Calculated properties

| formula | symmetry | system | method | remark | computed band-gap energy [eV] | expt. |
|---|---|---|---|---|---|---|
| BaCa3O4 | Cmmm, #65 | keeping the BaSr3O4 lattice | TM | - | 2.84 | - |
| AuZn5 | P-62m, #189 | (0001) biaxial strain, ε = -1% | HSE06 | - | 0.00 | - |
| CsBiSTe | R3m, #160 | - | r2SCAN | - | 1.60 | - |
| Pt3Pd5 | R-3m, #166 | - | r2SCAN | - | 0.00 | - |
| gallium(III) sulfide | Fddd, #70 | - | DD-r²SCANH | - | 1.71 | Ga2S3 (Cc): band gap = 3.2 eV |
| In4Bi3Sb | I4mm, #107 | - | HSE06 | - | 0.00 | - |
| CaCo2O6 | P-31m, #162 | +0.75% [11-20] uniaxial strain | PBEsol+DMFT | - | 0.00 | - |
| Sr4SiGeO8 | F222, #22 | sheared by +0.75% between the [100] and [001] axes | r2SCAN | - | 4.30 | - |
| MgCu2Ga | P4/mmm, #123 | sheared by +2.4% between the [100] and [001] axes | HSE06 | - | 0.00 | - |
| MgAlB4 | P6/mmm | 2 + 2 superlattice | HISS | - | 0.00 | MgAlB4 (phase not stated): band gap = 0 eV (a metal, no gap) |
| Zr3WSSe7 | Pm, #6 | - | GFN1-xTB (tight binding) | doubtful: it relaxed to a cell whose proportions differ from the given one's by over 8% | 0.00 | - |
| KSnFI2 | P21/m, #11 | (001) biaxial strain, ε = -1.5% | Hartree-Fock | - | 8.58 | - |